anatase TiO2:Sb,N (1 Sb replacing Ti, 1 N replacing O, 8-formula-unit cell), lowest arrangement found, stress-free, space group Cm, the ideal anatase cell's axes a ≤ b by DFT (PBEsol) (remark: not checked against measurements; includes local shifts around the defects) => mean Ti polar displacement along the a axis 0.000 Å, avg. Ti polar shift ∥ b 0.001 Å, average Ti polar off-centering along c 0.017 Å, point-charge polarization with formal ionic charges 3.0 μC/cm2
perovskite SrTiO3 with 2 Ca for Sr in 8 formula units, one quasi-random cell, stress-free, space group Pmm2, pseudocubic axes a ≤ b ≤ c by r²SCAN+rVV10 (remark: not checked against measurements; the perovskite cell's tilts and polarity may come from its cation order; omits the quantum motion that keeps real SrTiO3 non-polar; includes local shifts around the defects) => mean Ti polar displacement along the a axis 0.000 Å, avg. Ti polar shift ∥ b 0.000 Å, average Ti polar off-centering along c 0.091 Å
anatase TiO2 supercell of 16 formula units with 1 Sc and 1 Ta substituting for Ti, lowest arrangement found, stress-free, space group Pmm2, the ideal anatase cell's axes a ≤ b by DFT-LDA (remark: not checked against measurements; includes local shifts around the defects) => mean Ti polar displacement along the a axis 0.000 Å, avg. Ti polar shift ∥ b 0.000 Å, average Ti polar off-centering along c 0.001 Å, point-charge polarization with formal ionic charges 0.3 μC/cm2
perovskite-type CaTiO3, (001) film at -2% biaxial strain, space group Pm, pseudocubic axes a ≤ b by DFT (PBEsol) (remark: not checked against measurements) => mean Ti polar displacement along the a axis 0.002 Å, avg. Ti polar shift ∥ b 0.000 Å, average Ti polar off-centering along c 0.104 Å
anatase TiO2 with 1 Be for Ti and 1 W for Ti in 8 formula units, lowest arrangement found, stress-free, space group P1, the ideal anatase cell's axes a ≤ b by DFT-LDA (remark: not checked against measurements; includes local shifts around the defects) => mean Ti polar displacement along the a axis 0.004 Å, avg. Ti polar shift ∥ b 0.016 Å, average Ti polar off-centering along c 0.029 Å
rutile TiO2 with 1 Ti replaced by Be and 2 O by F in a supercell of 8 formula units, lowest arrangement found, stress-free, space group Cm, the ideal rutile cell's axes a ≤ b by DFT (PBEsol) (remark: not checked against measurements; undoped rutile TiO2 comes out much too soft; includes local shifts around the defects) => mean Ti polar displacement along the a axis 0.053 Å, avg. Ti polar shift ∥ b 0.006 Å, average Ti polar off-centering along c 0.000 Å
rutile TiO2 with 3 Sc for Ti and 1 interstitial Sc in 16 formula units, lowest arrangement found, stress-free, space group P1, the ideal rutile cell's axes a ≤ b by DFT-LDA (remark: not checked against measurements; the rutile cell can't hold a distortion that may lower it; undoped rutile TiO2 comes out much too soft; includes local shifts around the defects) => mean Ti polar displacement along the a axis 0.011 Å, avg. Ti polar shift ∥ b 0.008 Å, average Ti polar off-centering along c 0.025 Å, point-charge polarization with formal ionic charges 3.7 μC/cm2
Ca-substituted BaTiO3 perovskite (1 Ca replacing Ti, 1 O vacancy, 8-f.u. cell), lowest arrangement found, stress-free, space group P1, pseudocubic axes a ≤ b ≤ c by r²SCAN+rVV10 (remark: not checked against measurements; a lower form of the perovskite cell exists; functionals give different space groups; includes local shifts around the defects) => mean Ti polar displacement along the a axis 0.009 Å, avg. Ti polar shift ∥ b 0.067 Å, average Ti polar off-centering along c 0.061 Å